Computed values

Y6P3TeSe2 [C2/m], on the lattice of Sc6P3TeSe2
functional: GGA-PBEsol
remark: without LO-TO splitting
highest optical phonon frequency at Γ: 410 cm-1

Cd1 Hg1 Se4 Zn2 [Cm, No. 8]
functional: Stillinger-Weber (force field)
cell volume per atom: 25 A^3/atom

Mo1 Nb1 Ta1 W1 [P4mm, No. 99]
functional: GGA-PBEsol
cell volume per atom: 16 A^3/atom

Sc3GaO6 [R-3]
functional: GGA-PBEsol
mean clamped-ion dielectric constant: 4.545
polarization-averaged long-wavelength refractive index: 2.132
double refraction (ne − no): -0.017

alpha-Ga4GeO8 [C2/m]
functional: MACE-MPA-0 (machine-learned potential)
formation enthalpy: -2.0 eV/atom

Br1 S1 [Aea2, No. 41], at 4 GPa
functional: LDA
remark: doubtful: it relaxed to a cell whose proportions differ from the given one's by over 8%; without LO-TO splitting
highest optical phonon frequency at Γ: 544 cm-1

Bi1 Hg1 P1 [P3m1, No. 156]
functional: vdW-DF3-opt2
electronic DOS in a window of about ±0.2 eV centered on the Fermi energy: 0.314 states/eV per atom

BeSe [P42/mnm], -1% uniaxial strain along [001]
functional: GFN1-xTB (tight binding)
strain energy per atom: 0.978 meV/atom
uniaxial stress (tension positive): -1.780 GPa

Na1 O1 [P63/mmc, No. 194]
functional: GGA-PBEsol
computed VBM–CBM gap: 1.8 eV

Ca2SnS3 [P-3m1]
functional: GGA-PBEsol
remark: doubtful
CBM effective mass: 0.31 mₑ

Ir4 Mg3 Zr1 [P4/mmm, No. 123]
functional: PBEsol+SOC
electronic DOS in a window of about ±0.2 eV centered on the Fermi energy: 0.408 states/eV per atom

Cu1 Hf1 Zn1 [P-6m2, No. 187]
functional: HSE03
electronic DOS in a window of about ±0.2 eV centered on the Fermi energy: 0.601 states/eV per atom
mean Fermi speed: 4.931 10⁵ m/s

RbAgGe2 [P4/mmm]
functional: r²SCAN
cell volume per atom: 48 A^3/atom

Mg1 Ni1 O2 [P4/mmm, No. 123]
functional: SOGGA
computed VBM–CBM gap: 0.0 eV

Co2 P2 S1 Se1 [P21, No. 4]
functional: optPBE-vdW
formation enthalpy: -0.5 eV/atom

RbNaZnS2 [C2/c], +5.4% shear strain between [010] and [100]
functional: GGA-PBEsol
remark: without LO-TO splitting
highest optical phonon frequency at Γ: 330 cm-1